First-principles data

formula; symmetry; system; functional; remark; result; experiment
RuNiCu; I4mm; +1% [100] uniaxial strain; DFT (PBE); -; "unit cell dimension c 10.99 Å; density ρ 9.987 g/cm³; average nearest-neighbor distance ⟨d_NN⟩ 2.545 Å; shortest center-to-vertex distance in the Cu coordination polyhedron 2.564 Å; longest Cu–X distance (X = first-shell neighbor) 2.689 Å; mean transverse strain ε_trans -0.369 %"; -
CuAu-I-type PtMn; -; strained +4.5% in shear between [100] and [001]; DFT-LDA; -; "electronic DOS in a window of about ±0.4 eV centered on the Fermi energy 0.671 states/eV per atom; maximum atom-resolved spin moment 3.414 μ_B"; unstrained PtMn (P4/mmm): ordered moment 4.3 μB (for Mn, atomically ordered)
Co3NiGeSi3; R3; (0001) biaxial strain, ε = +2%; DFT (PBEsol); -; "a-axis length 6.398 Å; unit cell dimension c 7.642 Å; density ρ 7.214 g/cm³; average nearest-neighbor distance ⟨d_NN⟩ 2.325 Å; shortest center-to-vertex distance in the Co coordination polyhedron 2.314 Å; longest Co–X distance (X = first-shell neighbor) 2.831 Å"; -
ScLuSi2O7; C2; -; SevenNet-0 (machine-learned potential); -; wavenumber of the lowest-lying optical phonon at the Brillouin zone centre (negative if imaginary) 115.3 cm⁻¹; -
SrNbO3; Pm-3m; in the unit cell of SrTiO3; DFT-LDA; -; electronic DOS in a window of about ±0.2 eV centered on the Fermi energy 0.202 states/eV per atom; -
BaSr2Ti3O9; P-3m1; -; DFT (PBEsol); -; "polycrystalline shear modulus in the Voigt-Reuss-Hill approximation 116.2 GPa; Young's modulus (Voigt–Reuss–Hill average) 287.7 GPa; c11 340.0 GPa; c12 105.6 GPa; c13 104.5 GPa"; -
Al4HfZrC5; R3m; (0001) biaxial strain, ε = -1%; DFT (PBEsol); -; "electronic DOS in a window of about ±0.4 eV centered on the Fermi energy 0.156 states/eV per atom; total energy per atom referenced to zero strain 3.595 meV atom⁻¹; average in-plane normal stress (+ tensile, − compressive) -4.950 GPa"; -
Na2Zn2SiSe; P4mm; (001) biaxial strain, ε = -3%; DFT (PBE); -; calculated electronic band gap 0.00 eV; -
In3GaSbAs3; R3m; (0001) biaxial strain, ε = +0.5%; DFT-LDA; -; volume 27.9 Å^3/atom; -
Pb6SeS5; C2/m; -; PET-OMat-S (machine-learned potential); -; volume 27.6 Å^3/atom; -
ZrZn3; Pm-3m; -; PET-OMat-S (machine-learned potential); -; "v_L (polycrystal) 4.489 km/s; speed of sound (shear waves, polycrystal) 2.306 km/s; θ_D from the mean sound velocity 299.9 K"; -
FeCo3P4O16; Pm; -; PBE+U; -; maximum atom-resolved spin moment 4.330 μ_B; -
wurtzite BP; -; (0001) biaxial strain, ε = -0.5%; SCAN; -; electron effective mass 0.34 m0; unstrained BP (zincblende, F-43m): electron mass 0.67 m_e (300 K)
ordered Mg0.5Zn0.5O; P3m1; (0001) biaxial strain, ε = -1%; DFT (PBE); -; "total energy per atom referenced to zero strain 1.685 meV atom⁻¹; average in-plane normal stress (+ tensile, − compressive) -2.077 GPa"; -
Cu2AuSn; F-43m; -; PET-MAD-S 1.6 (machine-learned potential); -; enthalpy of formation 0.11 eV atom⁻¹; -
La2NiZnO6; R-3; -; LAK; doubtful: it includes the strain energy of another functional's geometry; enthalpy of formation -2.66 eV atom⁻¹; -
HfZrTi2Mo2N6; Pm; (001) biaxial strain, ε = -1%; PET-OMAD-S (machine-learned potential); -; volume 10.2 Å^3/atom; -
YbZrWO6; P4mm; -; DFT (PBEsol); doubtful; average nearest-neighbor distance ⟨d_NN⟩ 1.985 Å; -
BeCd3Se2Te2; P3m1; -; SevenNet-0 (machine-learned potential); -; volume 29.4 Å^3/atom; -
AuCu5Sn4Bi2; Cm; -1.5% biaxial strain in the (001) plane; r2SCAN meta-GGA; -; "a-axis length 22.02 Å; unit cell dimension b 4.184 Å; unit cell dimension c 5.204 Å; density ρ 9.751 g/cm³; average nearest-neighbor distance ⟨d_NN⟩ 2.647 Å; shortest center-to-vertex distance in the Au coordination polyhedron 2.595 Å"; -
cubic perovskite KCrF3; -; 2 GPa; DFT (PBEsol); -; "a-axis length 4.090 Å; density ρ 3.594 g/cm³; average nearest-neighbor distance ⟨d_NN⟩ 2.214 Å; shortest center-to-vertex distance in the F coordination polyhedron 2.045 Å; longest F–X distance (X = first-shell neighbor) 2.045 Å; relative volume variation -2.402 %"; -
AgH4GaO4; P2/m; 1 GPa; PBE+D3(BJ); -; "longest O–X distance (X = first-shell neighbor) 0.979 Å; relative volume variation -2.626 %"; -
Li2TaNbS6; R-3; -; SevenNet-l3i5 (machine-learned potential); -; enthalpy of formation -0.94 eV atom⁻¹; -
bcc Fe; -; -; DFT (PBEsol); -; θ_D from the mean sound velocity 515.5 K; Debye temperature 467 K (α, bulk)
In3AlP2As2; Cm; (001) biaxial strain, ε = +2%; r2SCAN meta-GGA; -; directionally averaged hole effective mass (harmonic mean) 0.163 m0; -
Sc2InN3; Immm; -; DFT (PBEsol); -; volume 11.6 Å^3/atom; -
Cd2GeSiO6; R3; -; HSE06@PBE; -; calculated electronic band gap 3.72 eV; -
CSiO4; P-6m2; -; r2SCAN meta-GGA; -; volume 13.3 Å^3/atom; -
TiTaAl4; Amm2; -; DFT (PBE); -; enthalpy of formation -0.34 eV atom⁻¹; -
In4GaSc3N8; P3m1; -; DFT-LDA; -; calculated min. direct gap 0.872 eV; -
ordered AlTe0.5Se0.5; R3m; -; PBE+D3(BJ); -; "directionally averaged hole effective mass (harmonic mean) 0.346 m0; polycrystalline shear modulus in the Voigt-Reuss-Hill approximation 17.76 GPa; Young's modulus (Voigt–Reuss–Hill average) 43.99 GPa; c11 81.39 GPa; c12 20.88 GPa"; -
SiGe; P63mc; started as P63mc; GFN1-xTB (tight binding); doubtful: the gap is so narrow that the bands may be crossed or inverted; calculated min. direct gap 0.207 eV; -